DFT results

At the DFT-r2SCAN level, Hg substituting for Ag (5-fold site) in Ag6SiSO8 (I41/amd) (1 in 12) shows a substitution energy E_sub of 0.3 eV.

At the DFT-PBEsol level, the point defect Nb_Zr in Mg3Zr2 (R-3m, rhombohedral) (1 of 14 replaced) shows a substitution energy E_sub of 0.6 eV.

According to DFT-PBEsol, the point defect Cl_Te in Cu2CdSiS2Te2 (C2, monoclinic) (1 of 8 replaced) (remark: doubtful) has a substitution energy E_sub of 0.3 eV.

At the DFT-PBEsol level, the point defect P_N (site 6 of 6) in HfZr4NbN6 (P3m1, trigonal) (1 of 18 replaced) shows a substitution energy E_sub of 2.7 eV.

At the SevenNet-l3i5 (machine-learned potential) level, W substituting for Si in TaSi2 (P3112) (1 in 18) shows a substitution energy E_sub of 1.5 eV.

According to DFT-PBEsol, the point defect Zr_Hf in Mg2Hf2Pt3 (R-3m, rhombohedral) (1 of 8 replaced) has a substitution energy E_sub of 0.1 eV.

According to PET-OMat-S (machine-learned potential), the point defect P_Sb in ThRhSb (F-43m, cubic) (1 of 8 replaced) has a substitution energy E_sub of 0.4 eV.

According to rVV10, the point defect Ti_Hf (site 2 of 2) in Hf2TaSnS8 (P3m1, trigonal) (1 of 8 replaced) has a substitution energy E_sub of 0.8 eV.

At the optB88-vdW level, the point defect Y_Pd in delafossite PdCoO2 (1 of 7 replaced) (remark: doubtful: it includes the strain energy of another functional's geometry) shows a substitution energy E_sub of -4.2 eV.

According to MACE-MPA-0 (machine-learned potential), the point defect Hf_Ag in AgInTe2 (I-42d, tetragonal) (1 of 10 replaced) has a substitution energy E_sub of 0.6 eV.

At the DFT-HSE06 level, the point defect Mo_V in V6WSi (Pm-3, cubic) (1 of 24 replaced) shows a substitution energy E_sub of 0.1 eV.

At the BEEF-vdW level, the point defect Pt_Rh (site 3 of 3) in Y4Rh3Pd (P4/mmm, tetragonal) (1 of 12 replaced) shows a substitution energy E_sub of -0.6 eV.